Calculated properties

Crystal  Case  Theory  ¹⁷O Fermi contact term [MHz]  ¹⁷O anisotropic HFCC A_aniso (A∥ = A_iso + 2A_aniso) [MHz]  ¹⁷O nuclear quadrupole coupling e²Qq/h [MHz]  η_EFG  net spin within the atom's Voronoi cell [electrons]  s-projected spin magnetization within the atom's PAW sphere [electrons]
m-hafnium oxide  copper-scandium pair (Cuᵢ–Sc_Hf), charge +1, spin 1/2, about C1 symmetry, nucleus: O with 1 Cu at 1.91 Å and 3 Hf at 2.13 to 2.20 Å, 1.91 Å from the atom with the most spin  HSE06  -31.7  -15.8  -3.00  0.54  0.085  0.004